DFT results

Formula, Symmetry, Case, Theory, Result
InGa3TeSe3, P3m1, "Bi substituting for Se (site 2 of 3), 16.7% Bi", LDA, theoretical HOMO-LUMO gap 0.000 eV
CaB6, Pm-3m, "C substituting for B, 8.33% C", GGA-PBEsol, theoretical HOMO-LUMO gap 0.000 eV
monoclinic Ga5P2As2Sb, No. 8, "neutral As antisite on the Ga site (As(Ga)) (next to 4 P), supercell of 30 atoms", vdW-DF-C09, theoretical HOMO-LUMO gap 0.000 eV
triclinic SnGe3Si8, No. 1, -, GGA-PBE, theoretical HOMO-LUMO gap 0.190 eV; theoretical max. energy gap near E_F 0.312 eV
tetragonal HfSnSi2O8, No. 119, "neutral O vacancy (V(O)) (2-fold site), supercell of 36 atoms", HSE06@PBE, theoretical HOMO-LUMO gap 2.196 eV
hexagonal Tl3ClBr2, No. 187, "Pb substitutional on Tl (Pb(Tl)) (next to 6 Br), -2.4% biaxial strain in the (0001) plane (indexed on the ordered cell), 1 in 12", B3LYP, theoretical HOMO-LUMO gap 0.000 eV
WMoS3Te, -, "Ta substituting for W in a sheet, 25% Ta", LDA, theoretical HOMO-LUMO gap 0.000 eV
monoclinic indium gallium antimonide (InGaSb2), No. 8, "Te substitutional on Sb (Te(Sb)) (site 3 of 6), 8.33% Te-doped", r²SCAN, theoretical HOMO-LUMO gap 0.000 eV
tetragonal cadmium mercury sulfide (CdHg4S5), No. 119, -, GGA-PBEsol, theoretical HOMO-LUMO gap 0.000 eV
rhombohedral PbSnSSe, No. 160, -, r²SCAN, theoretical HOMO-LUMO gap 0.083 eV
In3GaTe2Se2, P3m1, "Si substituting for In (next to 1 Ga and 3 Te), 16.7% Si", r2SCAN+D3(BJ), theoretical HOMO-LUMO gap 0.000 eV
rhombohedral magnesium cadmium zinc oxide (MgCdZn2O4), No. 160, "P substitutional on O (P(O)) (next to 3 Cd and 1 Zn), 6.25% P-doped", PBE+D3, theoretical HOMO-LUMO gap 0.000 eV
cubic Li3SbTe4, No. 215, "neutral Te antisite on the Sb site (Te(Sb)), supercell of 32 atoms", PBE0@PBE, theoretical HOMO-LUMO gap 1.194 eV; total spin magnetic moment of the cell 0.998 μ_B; maximum local spin moment 0.089 μ_B
IrCo3Si4, R3, "Au substituting for Ir, 1 in 4", GGA-PBE, theoretical HOMO-LUMO gap 0.000 eV
rhombohedral SnGeSeTe, No. 160, "neutral Sn antisite on the Ge site (Sn(Ge)), supercell of 28 atoms", LDA, theoretical HOMO-LUMO gap 0.188 eV
orthorhombic SnSiGe2, No. 25, "As substitutional on Ge (As(Ge)) (site 4 of 6), 16.7% As-doped", GGA-PBE, theoretical HOMO-LUMO gap 0.000 eV
Hf2TiS3Se3, P3m1, "As substituting for S (site 3 of 3), 16.7% As", r²SCAN, theoretical HOMO-LUMO gap 0.000 eV
monoclinic Sn2Si3Ge5, No. 8, "Sb substitutional on Si (Sb(Si)) (site 1 of 2), site fraction 1/9", GGA-PBEsol, theoretical HOMO-LUMO gap 0.000 eV
trigonal Mo2SSeTe2, No. 156, "neutral Te vacancy (V(Te)) (site 2 of 2), supercell of 24 atoms", HSE06, theoretical HOMO-LUMO gap 0.000 eV
B20 RuGe, No. 198, -, GGA-PBEsol, theoretical HOMO-LUMO gap 0.143 eV
PbSnSe2Te, -, "neutral Se vacancy (V(Se)) (next to 3 Sn) in a sheet, supercell of 35 atoms", GGA-PBE, theoretical HOMO-LUMO gap 0.019 eV
cubic Ge3As4, No. 220, "Al substitutional on Ge (Al(Ge)), site fraction 1/12", GGA-PBE, theoretical HOMO-LUMO gap 0.000 eV
triclinic Sb4S3Te3, No. 2, "neutral Sb vacancy (V(Sb)) (site 2 of 2), supercell of 30 atoms", GGA-PBE, theoretical HOMO-LUMO gap 0.000 eV
trigonal Ge2Si, No. 156, -, GFN1-xTB (tight binding), theoretical HOMO-LUMO gap 0.022 eV